Simulation summary

* hexagonal Yb5Si3(10-11) in No. 193, 7.1 Å thick layer: HISS (remark: doubtful: the cells may differ in a second way, such as a distortion that only some of them made, so their differences needn't come from the stated change) DOS near EF (about ±0.2 eV) 0.750 states/eV per atom
* cubic Ir6Zr2B in No. 225: rev-vdW-DF2 theoretical band gap 0.00 eV
* rhombohedral Sn2GaCuO6 in No. 146, Ga_Cu[0] center, vs. pure elements, 40 atoms/cell: SevenNet-l3i5 (machine-learned potential) E_form -1.12 eV
* orthorhombic Fe12B5Si in No. 71, Si_Fe[0] center (14-fold site), vs. pure elements, 36 atoms/cell: LDA (remark: doubtful: it includes the strain energy of another functional's geometry) E_form 0.98 eV
* tetragonal AgAuHf in No. 129, Ag_Au[0] center, 24 atoms per supercell: vdW-DF-cx DOS near EF (about ±0.4 eV) 0.403 states/eV per atom
* cubic Mn2TaSi in No. 225, Zn_Si center, 1 out of 8: PET-OMat-S (machine-learned potential) substitutional energy 1.68 eV
* monoclinic MoWS3Se in No. 6, 2D form, 1-layer-thick film: r2SCAN+rVV10 electron effective mass m* 0.44 mₑ
* Ru4Co7Ni in P3m1: optB86b-vdW DOS near EF (about ±0.4 eV) 1.213 states/eV per atom, spin polarization near the Fermi level -16.88 %, max. atomic spin moment ms 1.652 μ_B
* tetragonal AgNi2Ti2 in No. 127, Nb_Ti center, 1 out of 12: HSE06 DOS near EF (about ±0.4 eV) 0.535 states/eV per atom
* NbMo4 in I4/m, (110) surface, 15.0 Å film: HSE06 DOS near EF (about ±0.2 eV) 0.467 states/eV per atom
* monoclinic AlCuAg(100) in No. 11, 8.2 Å thick layer: SOGGA DOS near EF (about ±0.2 eV) 0.317 states/eV per atom
* tetragonal AlMoSb(100) in No. 107, 8.6 Å thick layer: PBEsol work function φ 4.43 eV